{"formula": "initially bare Ru(0001), then modified (added Cl: 1.3 per nm²)", "case": "recoil ejection of Cl from the surface, kick along the outward normal to the Cl atom, which has 3 Cl-Ru bonds to the surface and is outermost, 0.76 nm² cell at 0 K", "xc": "r2SCAN", "mean length of its Cl-Ru bonds to the surface (before the kick) [Å]": 2.49, "net Bader charge of the kicked chlorine atom prior to recoil [e]": -0.47, "average Bader charge on the bonded Ru neighbours prior to recoil [e]": 0.07}